Ti6MoIn5 (C2/m) by DFT (r2SCAN) → Ti–Mo nearest-neighbor distance 2.80 angstrom, minimum Ti–Ti interatomic distance 2.85 angstrom, Ti–In nearest-neighbor distance 2.87 angstrom, minimum In–In interatomic distance 2.97 angstrom